DFT results

amorphous InGaZnO4 of low density (5.24 g/cm³), In atom (bonded to 5 O at 2.02 to 2.53 Å), defect-free, quenched sample 3
functional: LAK on r2SCAN geometries
remark: such values missed their lab check, which had only other elements; a learned potential made the glass
¹¹⁵In quadrupolar coupling constant C_Q: -388 MHz